- gaseous Os(PF3)3: PBE0-D3(BJ) (remark: a ground state's spin is unsure) energy of the triplet relative to the singlet 14.0 kJ/mol
- gaseous Ni(Me-amd)2, Me-amd: N,N'-dimethylacetamidinato: r2SCAN-D4//PBE0-D3(BJ) energy of the triplet relative to the singlet 34.2 kJ/mol
- gaseous Ni(SiH2Cl)Cl: r2SCAN-D4//ωB97X-D3(BJ) (remark: a species has a lower, rearranged form) energy of the triplet relative to the singlet 43.0 kJ/mol
- gaseous CoCp(CO)(NCMe), NCMe: acetonitrile: PBE0-D3(BJ) (remark: a ground state's spin is unsure) energy of the triplet relative to the singlet 9.2 kJ/mol
- gaseous RuOF2: PBE0-D3(BJ) (remark: a ground state's spin is unsure) energy of the triplet relative to the singlet 1.6 kJ/mol
- gaseous MoCpCl(CO)2: PW6B95-D3(BJ)//ωB97X-D3(BJ) energy of the triplet relative to the singlet 12.5 kJ/mol
- gaseous HfH2: r2SCAN-D4//PBE0-D3(BJ) energy of the triplet relative to the singlet 10.4 kJ/mol
- gaseous Ni(dmap)2, dmap: 1-dimethylamino-2-propoxide: PBE0-D3(BJ) (remark: a ground state's spin is unsure) energy of the triplet relative to the singlet 7.4 kJ/mol
- gaseous [W(NH2)5]2: ωB97M-V//PBE0-D3(BJ) (remark: spin-contaminated; a ground state's spin is unsure) energy of the triplet relative to the singlet 0.9 kJ/mol
- gaseous IrH(NH2)Cl3: r2SCAN-D4//ωB97X-D3(BJ) (remark: a ground state's spin is unsure; strong spin-orbit coupling is left out) energy of the triplet relative to the singlet -22.6 kJ/mol
- gaseous ZrMe2: ωB97M-V//PBE0-D3(BJ) (remark: spin-contaminated; a ground state's spin is unsure) energy of the triplet relative to the singlet 0.9 kJ/mol
- gaseous LaCl: r2SCAN-D4//PBE0-D3(BJ) (remark: a ground state's spin is unsure) energy of the triplet relative to the singlet -2.8 kJ/mol
- gaseous Ru(allyl)2: ωB97M-V//PBE0-D3(BJ) (remark: a ground state's spin is unsure) energy of the triplet relative to the singlet 8.8 kJ/mol
- gaseous [V(NEtMe)4]2: PBE0-D3(BJ) (remark: a ground state's spin is unsure) energy of the triplet relative to the singlet 0.3 kJ/mol
- gaseous Ge(nacnac)2, nacnac: N,N'-dimethyl-2,4-pentanediiminato: ωB97M-V//PBE0-D3(BJ) (remark: spin-contaminated; a ground state's spin is unsure) energy of the triplet relative to the singlet 1.7 kJ/mol
- gaseous MoH2(CH3)Cp: PBE0-D3(BJ)//ωB97X-D3(BJ) energy of the triplet relative to the singlet 27.9 kJ/mol